Ba3Zr2VO9 (C2/m), calculated at 600 K
functional: r2SCAN+U
lattice thermal conductivity: 2.8 W/(m K)
isotopically pure lattice thermal conductivity: 2.8 W/(m K)
lattice thermal conductivity in 100 nm grains: 2.5 W/(m K)
lattice thermal diffusivity: 1.0 mm²/s
isochoric heat capacity: 2.81 MJ/(m³ K)
heat capacity weighted anharmonic linewidth percent of frequency: 6.0

MgZnO2 (Pmc2_1)
functional: DFT-r2SCAN
thermal expansion at 300 K (a): 5.5 ppm/K
thermal expansion at 300 K (b): 6.1 ppm/K
thermal expansion at 300 K (c): 2.5 ppm/K